Q: What does r2SCAN+rVV10 give for a surface Ti atom (bonded to 5 O, and to Cl of the adsorbate; 1.6 Å below the adsorbate-free surface's top heavy atom; one of 2 alike) beside intact adsorbed SiCl4 on hydroxylated anatase TiO<sub>2</sub>(001) surface (4.7 terminal OH/nm²) (coverage 0.78 per nm²) (remark: the real surface's full reconstruction is left out)?
A: The shortest Ti-O bond distance is 1.77 Å, the maximum bond distance r<sub>max</sub>(Ti–O) is 2.14 Å and the Ti–Cl bond length to the adsorbate is 2.48 Å.